Task: estimate the HSE result for Hf4Zr2CN5 (C2/m).
Answer: DOS within ~0.4 eV of E_F 0.245 states/eV per atom

Task: estimate the GGA-PBEsol result for Mn3Co(110) surface (Fm-3m) (6.0 Å film) (remark: doubtful).
Answer: DOS within ~0.2 eV of E_F 0.934 states/eV per atom, spin polarization near the Fermi level 5.96 % and largest atomic spin magnetic moment 3.026 μB

Task: estimate the GGA-PBEsol result for Sc4SbAs3O12 (R3m).
Answer: effective mass of electrons 0.93 mₑ

Task: estimate the GGA-PBEsol result for Sc2Se(100) surface (Pnma) (10.8 Å film).
Answer: surface formation energy 1.03 J/m²

Task: estimate the GGA-PBEsol result for a (100)-oriented film of FeSb2O6 (about 9 Å thick, with S for the outermost O).
Answer: average nearest-neighbour interatomic distance 2.029 Å, vertical distance between the top and bottom atoms 10.25 Å and shortest interatomic distance between a substituted site and the remainder of the film 2.210 Å

Q: What does r2SCAN+rVV10 give for HPbOI (C2/m)?
A: The a is 12.10 Å, the length of lattice vector b is 4.191 Å and the c lattice constant is 7.838 Å.

Task: estimate the r2SCAN+D3(BJ) result for CaSc4Zn5(101) surface (P4/mmm) (6.6 Å film).
Answer: computed VBM–CBM gap 0.00 eV

Task: estimate the HSEsol result for V2O3 (divanadium trioxide) (C2/m).
Answer: DOS within ~0.2 eV of E_F 0.213 states/eV per atom